Calculated properties

Q: What does DFT-PBEsol give for neutral Vac_Pd in PdVS₂ (P6̄m2, No. 187) (relative to the pure elements, supercell of 36 atoms)?
A: The defect formation energy is 1.18 eV.

Task: estimate the PET-OMat-S (machine-learned potential) result for neutral V_Hf (site 1 of 3) in ZnRu₄Hf₅ (P4/mmm, No. 123) (relative to the pure elements, supercell of 40 atoms).
Answer: defect formation energy 3.96 eV

Task: estimate the PET-OMat-S (machine-learned potential) result for neutral V_Mg in ZnMgSrGe₂ (I4̄m2, No. 119) (relative to the pure elements, supercell of 25 atoms).
Answer: defect formation energy 0.64 eV

Task: estimate the BLYP result for neutral V_Zr in NiZrGe₂ (P4/nmm, No. 129) (relative to the pure elements, supercell of 32 atoms) (remark: doubtful: it includes the strain energy of another functional's geometry).
Answer: defect formation energy 2.53 eV